formula  system  method  remark  share of the named motion in the band [%]
amorphous SiO2 with 4.1 OH/nm²  band of the skeletal bend at Si bonded to C and three O (the higher in wavenumber of 2 such; one mode per cell) at the reacting site after the step O-H* + SiPh(OMe)3 → O-SiPh(OMe)2* + MeOH, 1.5 nm² cell  r²SCAN+rVV10  one small patch, and a learned potential made the glass; the product may have lower forms; less sure, as it couples to atoms that were held  21